Calculated properties

r2SCAN predicts that an O atom (bonded to 2 Ga and 2 Zn; 3.62 Å from the defect) at interstitial H (charge +1; as a hydroxyl; nearest metals Zn at 2.4 Å, In at 2.7 Å, Zn at 2.9 Å, Ga at 3.0 Å and Zn at 3.0 Å) in InGaZnO<sub>4</sub> quenched into the amorphous state at 3 K ps⁻¹ (remark: such values missed their lab check; a learned potential made the glass; includes a lasting rearrangement of the glass) has a C_Q (e²qQ/h) of ¹⁷O of 4.75 MHz and a quadrupole asymmetry parameter η of 0.56.